DFT results

the gas-phase dissociative ionization e⁻ + BMe2(NH2) → BMe(NH2)⁺ + CH3 + 2 e⁻ / CCSD(T)//ωB97X-D3(BJ) (remark: not checked against measurements) / reaction threshold energy from thermochemistry at 0 K: 10.54 eV
β-silicon nitride, erbium-for-silicon substitution (Er_Si), net charge -1 per defect, number density 1 x 10^20/cm^3, scattering by free charge carriers excluded / r2SCAN + T-matrix and Boltzmann transport (remark: this method missed its lab check on dopants that give free carriers; the defect's scattering is probably a little low; this method makes the pure crystal's conductivity far too high) / average rate of phonon scattering by defects at 2 THz from bond-stiffness changes alone: 3.2 ns⁻¹ / average rate of phonon scattering by defects at 3 THz from bond-stiffness changes alone: 44 ns⁻¹ / average rate of phonon scattering by defects at 4 THz from bond-stiffness changes alone: 150 ns⁻¹ / average rate of phonon scattering by defects at 6 THz from bond-stiffness changes alone: 250 ns⁻¹ / average rate of phonon scattering by defects at 8 THz from bond-stiffness changes alone: 190 ns⁻¹ / average rate of phonon scattering by defects at 12 THz from bond-stiffness changes alone: 130 ns⁻¹